| crystal | symmetry | case | method | result |
|---|---|---|---|---|
| WMo2ReS8 | P-6m2 | +2.4% (0001) biaxial strain, out-of-plane dimension fixed | PBE+D3(BJ) | mean distance to the closest neighbouring atom 2.411 Å; shortest Mo nearest-neighbour distance 2.417 Å; distance from molybdenum to the furthest atom in its first coordination sphere 2.417 Å |
| ScNbGa2Sb2 | Amm2 | +2.4% biaxial strain in the (001) plane, other dimensions held | DFT (PBEsol) | mean distance to the closest neighbouring atom 2.853 Å; shortest Nb nearest-neighbour distance 2.912 Å; distance from niobium to the furthest atom in its first coordination sphere 2.965 Å |
| A-type samaria | - | using the Nd2O3 cell parameters | DFT (PBEsol) | mean distance to the closest neighbouring atom 2.338 Å; Sm-site bond length averaged over the 7 nearest neighbours 2.429 Å |
| neodymium aluminate perovskite | R-3c | using the LaAlO3 cell parameters | DFT (PBE) | mean distance to the closest neighbouring atom 2.028 Å; Nd-site bond length averaged over the 12 nearest neighbours 2.709 Å |
| TaNbC2 | R-3m | [1-100] axis strained by -2.25%, remaining dimensions unchanged | DFT (PBEsol) | mean distance to the closest neighbouring atom 2.186 Å; shortest Nb nearest-neighbour distance 2.198 Å; distance from niobium to the furthest atom in its first coordination sphere 2.223 Å |
| Sn3SiC4 | P-43m | +1% (001) biaxial strain, out-of-plane dimension fixed | DFT (PBEsol) | mean distance to the closest neighbouring atom 2.032 Å; shortest C nearest-neighbour distance 1.941 Å; distance from carbon to the furthest atom in its first coordination sphere 2.183 Å |
| ScCN | C2/m | using the ThCN cell parameters | DFT (r2SCAN) | mean distance to the closest neighbouring atom 1.848 Å; Sc-site bond length averaged over the 4 nearest neighbours 2.243 Å |
| Ga2SeS | - | sheet | DFT (PBEsol) | mean distance to the closest neighbouring atom 2.395 Å; thickness between the outermost atoms 4.698 Å; a 3.653 Å; Ga-site bond length averaged over the 4 nearest neighbours 2.405 Å |